Simulation summary

Within DFT (PBE), La2RuAlO6 (space group P4/mmm) is found to have a cell volume per atom of 12 Å³/atom.